First-principles data

With r2SCAN, we obtain for B2 CuTi an interband ε2 (3 eV) of 10 and an interband ε2 (5 eV) of 15.
With r2SCAN, we obtain for N4YZr3 (Cmmm, No. 65) an interband ε2 (3 eV) of 1.3 and an interband ε2 (5 eV) of 5.0.